Simulation summary

We ran RPBE//r²SCAN+rVV10 on the reaction C (adatom) + Si (top layer) → C (top layer) + Si (adatom) (an adatom's exchange into the top layer) on bare Si0.5Ge0.5(001)-2×1 surface, epitaxially strained to silicon (−2.0%) (2.36 nm² surface cell) (remark: not checked against measurements; one random arrangement of the alloy) and found that its reaction energy is -0.37 eV. We ran optB88-vdW//r²SCAN+rVV10 on the reaction [C2H5O]* + HfI4 → I* + [C2H5O]HfI3 at a full inhibitor layer of ethanol (bound by EtOH → C2H5O* + ½ H2; 6.7 per nm²), less one molecule per cell, on clean W(110) (1.48 nm² supercell) (remark: not checked against measurements; the reference layer relaxed to a lower form; the separated products may be too high) and found that its reaction energy (from the separated reactants to the separated products) is -0.83 eV. When COH* → OH* + C* on the Si-terminated C49-TiSi2(021) surface (a < c < b) is calculated with r²SCAN+rVV10//rev-vdW-DF2 (remark: not checked against measurements), the reaction energy (each species adsorbed separately) is -2.14 eV. When the reaction O-H* + HfCp(NMe2)3 → O-Hf(C5H5)(NMe2)2* + HNMe2 (HfCp(NMe2)3 = (cyclopentadienyl)tris(dimethylamido)hafnium) at a full inhibitor layer of 1,2,4-triazole (bound by triazole + OH* → C2H2N3* + H2O; 3.4 per nm²) on amorphous SiO2 surface bearing 4.1 OH groups per nm² (1.45 nm² supercell) is calculated with r²SCAN+rVV10 (remark: not checked against measurements; a spectator ligand has slipped on or left its metal; one patch of a glass that a learned potential made; the slab has a lower form), the reaction energy (from the separated reactants to the adsorbed products) is 0.16 eV. When the reaction Si3H8(g) → Si2H5* + SiH3* (dissociative adsorption) at the two atoms of one dimer (bare Ge and bare Ge) on otherwise H-covered Ge(001)-2×1 (2.56 nm² cell) is calculated with r²SCAN+rVV10 (remark: not checked against measurements; one fragment hasn't reached its own site; other bonds change too), the reaction energy (from the separated reactants to the product) is -0.46 eV. We ran r²SCAN+rVV10 on the reaction As (adatom) + Si (top layer) → As (top layer) + Si (adatom) (an adatom's exchange into the top layer) on bare Si0.75Ge0.25(001)-2×1 surface, epitaxially strained to silicon (−1.0%) (2.36 nm² surface cell) (remark: not checked against measurements; a bare dimer is flat rather than buckled in some state; one random arrangement of the alloy) and found that its reaction energy is 0.16 eV and its reaction energy (to the product, at the best site found) is -0.31 eV. When the reaction AlH(N(CH3)3)* → Al(N(CH3)3)* + H* on Al/Ir-terminated IrAl(110) is calculated with RPBE//rev-vdW-DF2 (remark: this method puts whole depositions too far uphill; a bond is so stretched that an adsorbate may be little more than its pieces), the reaction energy (each species adsorbed separately) is -0.35 eV. We ran rev-vdW-DF2 on dissociation of adsorbed CH2 into CH* and H* on Si-terminated Mo5Si3(110) (remark: not checked against measurements) and found that its reaction energy (each species adsorbed separately) is -0.20 eV. We ran optB88-vdW//r²SCAN+rVV10 on the reaction [C2F3O2]* + MoO2Cl2 → Cl* + [C2F3O2]MoO2Cl* at a full inhibitor layer of CF3COOH (bound by CF3COOH + OH* → C2O2F3* + H2O; 3.6 per nm²), less one molecule per cell, on amorphous Al2O3 with 7.2 OH per nm² (1.11 nm² cell) (remark: not checked against measurements; in the adsorbed product the ligand only bridges to the surface; one patch of a glass that a learned potential made; the slab has a lower form) and found that its reaction energy (from the separated reactants to the adsorbed products) is 0.22 eV. When the etch step *Zn + *OH + HF(g) → *Zn-F + H2O(g) (HF turning OH into H2O, with its F going to Zn; once the site has reacted with 1 HF) on bare amorphous InGaZnO4 (1.16 nm² cell) is calculated with RPBE//r²SCAN+rVV10 (remark: not checked against measurements; one patch of a glass that a learned potential made; other bonds change too), the reaction energy (from the separated reactants to the separated products) is 0.25 eV, the reaction energy (from the separated reactants to the adsorbed products, before desorption) is -0.53 eV and the desorption energy of the gaseous product is 0.77 eV. We ran optB88-vdW//rev-vdW-DF2 on H loss from CH2NH* to give CHNH* and H* on the Si-terminated (210) facet of TiSi (axis convention b < c < a) (remark: not checked against measurements) and found that its reaction energy (each species adsorbed separately) is 0.10 eV. We ran r²SCAN+rVV10//rev-vdW-DF2 on the elementary step *IrCl3 + *SiI3 → *IrCl2 + *SiClI3 on the Si-terminated (011) surface of IrSi (b < a < c setting) (remark: this method puts whole depositions too far uphill; a bond is so stretched that an adsorbate may be little more than its pieces) and found that its reaction energy (each species adsorbed separately) is 1.02 eV.